Calculated properties

- a-HfO₂ on a-SiO₂, O atom (bonded to 3 Hf at 1.99 to 2.24 Å; 3.6 Å from the defect's centre; 3.1 Å into the amorphous HfO2 from the interface) at interstitial O (charge +2; 5.4 Å into the amorphous HfO2 from the interface) in a stack: r²SCAN ΔSCF on HSE06 geometries (remark: atoms' shifts narrowly missed their lab check; one small model of the interface; includes a wider rearrangement of the stack) O 1s XPS peak shift toward higher binding energy from the average position inside the amorphous HfO₂ before the defect is introduced -0.33 eV
- N at the Σ7 (321)[-111] symmetric tilt grain boundary in bcc W, interstitial, 1.06 solute atoms per nm²: r2SCAN minimum N-W distance 2.03 Å, Bader-analysis charge state of the nitrogen solute (negative = electrons gained) -1.53 e, extra boundary-normal displacement of the grains compared with the clean boundary (positive = expansion) 0.04 Å
- Co(CH₂CHCH₂)(CO)₃/Co(0001): detailed balance with unit sticking on optB88-vdW//rev-vdW-DF2 (remark: the same calculation in rev-vdW-DF2 missed its lab check on binding energies; a ligand is bound by another atom than usual) log10(k_des/s⁻¹) at 200 °C -7.8, log10(k_des/s⁻¹) at 300 °C -3.1, log10(k_des/s⁻¹) at 400 °C 0.1
- tetragonal SrTiO3 (I4/mcm), Hg on Ti's site, charge -1, spin 1/2, about C1 symmetry, nucleus: O with 1 Ti at 1.87 Å, 1 Hg at 2.12 Å and 3 Sr at 2.54 to 3.04 Å, 2.12 Å from the atom with the most spin, mean of 2 alike: PBEsol on HSE06 geometries (remark: this charge is never the stable one; some of the distortion may be the host's own) ¹⁷O Fermi contact term -42.2 MHz, anisotropic ¹⁷O hyperfine coupling constant b (A∥ = a + 2b) -21.1 MHz, ¹⁷O quadrupole coupling constant -4.91 MHz, atomic spin population (Voronoi partitioning) 0.132 electrons
- amorphous gallium zinc oxide with an atomic Ga:Zn ratio of 5:1, O atom (bonded to 2 Ga and 1 Zn; 2.53 Å from the defect) at an O vacancy holding two H (charge 0; as two H on metals; the missing O was bonded to 2 Ga and 1 Zn; nearest metals Ga at 1.7 Å, Ga at 1.9 Å, Zn at 2.0 Å, Ga at 3.0 Å and Ga at 3.2 Å): r2SCAN (remark: such values missed their lab check; a learned potential made the glass) oxygen-17 quadrupolar coupling C_Q -2.17 MHz, EFG tensor asymmetry 0.80
- dimerized Si(100)-(2×1) with one terminal Si-H bond per dimer atom, etch step (*Si)2(*SiH)CF + HF(g) → (*Si)2CHF + *SiHF (HF breaking the C-Si dimer bond; C in place of the reacting Si atom), computational cell spanning 1.18 nm² in the surface plane: HSE06-D3(BJ)//r²SCAN+rVV10 (remark: not checked against measurements) energy change on adsorption of the intact reactant (negative if bound) -0.33 eV
- polar orthorhombic hafnium oxide (Pca2₁), C–Si complex (CO–SiHf), charge +1, spin 1/2, on the O site with 4 Hf at a mean 2.18 Å, about C1 symmetry, nucleus: Hf with 7 O at 2.01 to 2.36 Å, 3.23 Å from the atom with the most spin: HSE06 (remark: the electron may be partly the host's own) atomic spin population (Voronoi partitioning) 0.008 electrons, p-orbital spin population in the atom's PAW sphere 0.001 electrons, atomic d spin population ρ_d (PAW sphere) 0.006 electrons
- Zr in place of one Si atom 3.0 Å below the Co/Si-terminated CoSi(100) surface: r²SCAN+rVV10 on rescaled rev-vdW-DF2 geometries (remark: the same calculation in rev-vdW-DF2 missed its lab check on pure metals; the slab may have a lower magnetic state; the clean slab may be magnetic) E_f(Zr_Si) with respect to solid Zr and Si 1.47 eV
- cation-deficient wurtzite ZnO with 6.25% of cation sites vacant to compensate Y on 12.5% of cation sites, fully relaxed, one Zn₃₉Y₆O₄₈ SQS, lowest unconstrained polarization switching pathway found for 48 f.u.: r²SCAN+rVV10 transition-state cell volume normalized per cation site 24.28 Å³, c/a at the transition state 1.599, calculated bandgap energy (at the transition state) 1.24 eV
- HZO (HfZrO₄) (Pc), Fe substituting for Hf (FeHf), polar orthorhombic phase, Hf and Zr in alternate (001) planes, charge +1, spin 5/2, about C1 symmetry, nucleus: Zr with 7 O at 2.03 to 2.25 Å, 3.31 Å from the atom with the most spin: r²SCAN on HSE06 geometries (remark: not checked against measurements; a lower, rearranged state exists) ⁹¹Zr nuclear quadrupole coupling constant (NQCC) 20.0 MHz
- CO₂ adsorbed on (112)-oriented, Si-terminated tetragonal MoSi₂ after prior adsorption of 12.1 O atoms/nm², 1.24 nm² of surface per periodic cell: rev-vdW-DF2 (remark: the surface itself rearranges; the layer rearranges into a higher form than its reference, and a lower one may exist; the layer has a lower arrangement that the search missed; may include a further rebuilding of the surface) adsorbate net charge from Bader charge analysis -1.66 e, adsorption-induced work function change -0.06 eV, maximum harmonic vibrational wavenumber of the adsorbate 1159 cm-1
- clean GaSb(110), reaction H2Se(g) → SeH* + H* (dissociative adsorption; SeH goes to the Ga atom and H to the Sb atom) at two bonded surface atoms (bare Ga and bare Sb), 1.58 nm² cell: rev-vdW-DF2//r²SCAN+rVV10 (remark: not checked against measurements) energy of adsorption before reaction, with negative values for bound states -0.71 eV, reaction energy from separated reactants to product -0.79 eV